With TM, we obtain for Mo1 Ru7 in Fmm2, #42 a mean density of states in a window of roughly ±0.2 eV centred on EF of 0.779 states/eV per atom.

Calculations on NiAuSn2 in P-3m1 with OFR2 yield a mean density of states in a window of roughly ±0.2 eV centred on EF of 0.441 states/eV per atom and an average Fermi velocity of 7.455 10⁵ m/s.

With PBEsol, we obtain for full-Heusler VFe2Ga a mean density of states in a window of roughly ±0.2 eV centred on EF of 0.152 states/eV per atom, an average Fermi velocity of 2.173 10⁵ m/s, a polycrystalline shear modulus in the Voigt-Reuss-Hill approximation of 133.3 GPa, a Hill Young's modulus EH of 339.1 GPa, a single-crystal elastic constant C11 of 412.6 GPa and a single-crystal elastic constant C12 of 165.9 GPa.

With HSE06, we obtain for BaPt2Li4 in I4/mmm a mean density of states in a window of roughly ±0.2 eV centred on EF of 0.392 states/eV per atom.

With PBEsol, we obtain for Ba1 In2 in Imma, #74 (-0.75% (001) biaxial strain) a mean density of states in a window of roughly ±0.2 eV centred on EF of 0.243 states/eV per atom, a strain energy of 0.686 meV atom⁻¹ and a mean in-plane stress (negative in compression) of -0.489 GPa.

With r²SCAN, we obtain for ordered Sn0.25Ge0.125Si0.625 in P3m1, #156 (-0.8% (0001) biaxial strain) a mean density of states in a window of roughly ±0.2 eV centred on EF of 0.068 states/eV per atom, a strain energy of 1.687 meV atom⁻¹ and a mean in-plane stress (negative in compression) of -1.412 GPa.

Calculations on Fe2 In1 Re1 in Fm-3m, #225 with PBEsol+SOC yield a mean density of states in a window of roughly ±0.2 eV centred on EF of 1.193 states/eV per atom, a maximum spin magnetic moment on a single atom of 1.091 Bohr magnetons and a highest atom-resolved orbital moment mL in absolute value of 0.077 Bohr magnetons.

With r2SCAN+rVV10, we obtain for SrIrGe2 in R-3m a mean density of states in a window of roughly ±0.2 eV centred on EF of 0.554 states/eV per atom and an average Fermi velocity of 4.274 10⁵ m/s.

With rVV10, we obtain for MnTeF in P3m1 (remark: not the ground state) a mean density of states in a window of roughly ±0.2 eV centred on EF of 0.376 states/eV per atom, an average Fermi velocity of 4.133 10⁵ m/s, a spin polarization near the Fermi level of 58.75 %, a polycrystalline shear modulus in the Voigt-Reuss-Hill approximation of 7.38 GPa, a Hill Young's modulus EH of 20.68 GPa and a single-crystal elastic constant C11 of 70.72 GPa.

Calculations on Al4 Nb1 Ti3 in C2, #5 with r²SCAN (remark: doubtful: the average over energy may be far from the value at the Fermi level itself, and can even change the other way) yield a mean density of states in a window of roughly ±0.2 eV centred on EF of 0.724 states/eV per atom.

Calculations on Al1 Pd6 Ta1 in P4/mmm, #123 with HSE06 yield a mean density of states in a window of roughly ±0.2 eV centred on EF of 0.114 states/eV per atom.

Calculations on Ag1 Cu1 Mg1 Zr1 in F-43m, #216 with LDA yield a mean density of states in a window of roughly ±0.2 eV centred on EF of 0.461 states/eV per atom and an average Fermi velocity of 4.751 10⁵ m/s.